According to DFT (r2SCAN), B₄LaNb (P6/mmm) has a real relative permittivity (n² − k²) at 633 nm of 2.7 and an imaginary relative permittivity (2nk) at 633 nm of 24.

According to r2SCAN+rVV10, C₁₆H₁₁N₃O₂ (P-1) has a ΔHf of -0.03 eV/atom.